Calculated properties

formula & symmetry & system & functional & remark & result \\
\hline
Sr$_4$Cu$_2$MgTe$_2$Se$_2$F$_4$ & P$\bar{4}$m2, #115 & - & derived from a search for surface states (r²SCAN) & may differ on a face or cut of like energy & surface band gap as a percentage of the bulk gap at the semi-local level 95 % \\
LuCo2B2 & I4/mmm & - & r²SCAN & - & shear modulus G 127 GPa; E-modulus 299 GPa \\
(110) Fe$_4$Ni$_5$Al$_{10}$ surface & I4/m, #87 & ISPIN = 1 & GGA-PBEsol & - & γ$_{surf}$ 2.32 J m⁻² \\
Ti$_7$Ta$_5$Pd$_{16}$ & Pmmm, #47 & - & r²SCAN & - & ΔE$_f$ -0.54 eV atom⁻¹ \\
BaCaSi & P6$_3$mc, #186 & - & HSE & - & calculated band-gap energy 0.59 eV \\
InGa$_3$Sb$_3$As & P6$_3$mc, #186 & - & the study of doping limits (r²SCAN+rVV10, against HSE06's band edges) & - & p-type Fermi level limit above E$_v$ -0.86 eV; upper limit of the Fermi level under n-type doping, measured down from the CBM -0.57 eV \\
Ca$_2$Co$_{14}$B & P4$_2$/mnm, #136 & - & r²SCAN & - & total magnetic moment per atom 1.38 μB per atom \\
Cu$_4$Be$_3$Sn & P4/nmm, #129 & - & r²SCAN+rVV10 & - & atomic volume 12.1 Å3/atom \\